r2SCAN+rVV10 gives cubic MoIn26SnP26 (molybdenum indium tin phosphide) [F-43m] an energy of formation of -0.22 eV per atom.

r2SCAN+rVV10 predicts that hexagonal TaTi4RbO2N4 [P63/mmc] has an energy of formation of -2.10 eV per atom.

PBEsol predicts that rhombohedral Cu2Ga intermetallic [R3m] has an energy of formation of -0.12 eV per atom.

r2SCAN gives Zr3Al2Si [Pnma] an energy of formation of -0.68 eV per atom.